Computed values

When α-Cu(IO3)2 is calculated with DFT-r2SCAN, the Pugh's ductility index (B/G) is 1.75, the compressional wave velocity is 3.50 km s⁻¹, the transverse elastic wave velocity v_t is 1.99 km s⁻¹, the average speed of sound is 2.22 km s⁻¹, the Θ_D is 269 K and the minimal lattice thermal conductivity (k_min) is 0.69 W/m·K.